First-principles data

La2Ag2Al [Immm], on the lattice of Ca2Ag2Al by DFT (PBEsol) -> lowest optical phonon at the zone centre (negative if imaginary) 54.16 cm⁻¹
Ba2IrBiO6 [P-1] by DFT (PBEsol) (remark: without LO-TO splitting) -> highest zone-center phonon frequency 678 cm-1
RbAuC2 [P4/mmm], -4.5% uniaxial strain along [001] by HSE06 hybrid DFT -> computed smallest direct gap 2.648 eV
BeCdGeS3O [P1], -1% biaxial strain in the (010) plane by r2SCAN meta-GGA -> lattice constant a 5.197 Å, lattice constant b 5.573 Å, lattice constant c 5.724 Å, density 3.922 g/cm³, mean distance to the nearest neighbour 1.943 Å, shortest distance from Be to its first shell of neighbours 1.570 Å
Cd3HgS2Te2 [P3m1], -1% uniaxial strain along [0001] by AM05 -> volume 29.7 Å³/atom
Ca3MgSe4 [Pm-3m] by PBE0 -> computed band gap 2.62 eV
LiFeF6 [R-3], +5.4% shear strain between [0001] and [11-20] by PBEsol+SOC -> net magnetic moment 0.37 μB/atom
ordered Ga0.5In0.5S [R3m], on the lattice of ScInS2 by DFT (PBEsol) -> mean distance to the nearest neighbour 2.593 Å, mean distance from the Ga site to its 6 nearest neighbours 2.510 Å
Ti2MoGa [Fm-3m] by r2SCAN meta-GGA -> volume 15.6 Å³/atom
Ti8Mo2NiPt [I4/mmm] by HSE06 hybrid DFT -> density of states within about 0.4 eV of the Fermi level 0.983 states/eV per atom
Ba3B2Ti3O12 [P-62m], +0.8% biaxial strain in the (0001) plane by DFT (PBEsol) -> computed smallest direct gap 2.607 eV
VNb5N6 [P-62m] by PET-OMat-S (machine-learned potential) (remark: without LO-TO splitting) -> highest zone-center phonon frequency 654 cm-1
wurtzite aluminum nitride by TASK -> computed smallest direct gap 5.993 eV; vs experimental value: band gap = 6.28 eV (wurtzite, 300 K)
B2 ZrCo [Pm-3m] by TPSS (remark: not the ground state) -> net magnetic moment 0.49 μB/atom
BaCa4Mg [P4/mmm] by SevenNet-0 (machine-learned potential) -> volume 42.2 Å³/atom
NaZnSO4F [C2/c] by CAM-B3LYP (remark: without LO-TO splitting) -> highest zone-center phonon frequency 1175 cm-1
MgZn2S3 [Cmc21] by r2SCAN meta-GGA -> lattice constant a 11.64 Å, lattice constant b 6.722 Å, lattice constant c 6.318 Å, density 3.375 g/cm³, mean distance to the nearest neighbour 2.356 Å
BaMnGe [P4/nmm], -2% biaxial strain in the (100) plane by PET-OMat-S (machine-learned potential) -> lowest optical phonon at the zone centre (negative if imaginary) 53.19 cm⁻¹
NiTi martensite, +3.6% shear strain between [100] and [010] by MEAM (force field) (remark: doubtful: it relaxed to a cell whose proportions differ from the given one's by over 8%) -> energy relative to the unstrained cell 7.270 meV/atom, shear stress 4.618 GPa
Cu2VTe3S [Cm] by r2SCAN+D3(BJ) -> volume 25.5 Å³/atom
KYIn2Cl6 [R3] by BEEF-vdW -> formation energy -1.86 eV/atom
LiPbBr3 [P21/m] by r2SCAN meta-GGA -> mean distance from Pb to its 6 nearest neighbours 3.050 Å
Ba2Sr3Pd [Immm], -2.4% biaxial strain in the (001) plane, other dimensions held by r2SCAN meta-GGA -> computed band gap 0.00 eV
K2AlF6 [P-3m1] by SevenNet-l3i5 (machine-learned potential) -> formation energy -2.92 eV/atom
La4BiAsSb2 [P2/m] by HSE06 hybrid DFT -> volume 33.9 Å³/atom
InCrO2 [R-3m] by optB88-vdW -> computed band gap 0.00 eV
Sr6SnPbNF [F-43m], on the lattice of Ca6SnPbNF by revTPSS -> computed band gap 0.00 eV
Fe2Ga2S5 [P-3m1], +2.4% uniaxial strain along [11-20] by r2SCAN+rVV10 (remark: not the ground state) -> largest spin moment on one atom 3.562 μB, energy relative to the unstrained cell 3.376 meV/atom, uniaxial stress, positive in tension 2.343 GPa
TaNbSi2C4 [P3m1] by HISS+SOC (remark: doubtful: the average over energy may be far from the value at the Fermi level itself, and can even change the other way) -> density of states within about 0.2 eV of the Fermi level 0.201 states/eV per atom
ordered Si0.5Ge0.5 [P-3m1] by r2SCAN meta-GGA -> shear modulus (Hill average) 62.85 GPa, Young's modulus (Hill average) 151.0 GPa, energy relative to the zinc blende structure 13.36 meV/atom, Poisson's ratio (Hill average) 0.202, Vickers hardness (empirical estimate) 9.490 GPa
HfSn2PtS8 [C2/m], +3% biaxial strain in the (100) plane by HSE06 hybrid DFT -> lowest optical phonon at the zone centre (negative if imaginary) 21.45 cm⁻¹
Tl2PtBr5F [I4mm] by r2SCAN meta-GGA (remark: doubtful) -> hole mass (harmonic mean over directions) 1.180 m_e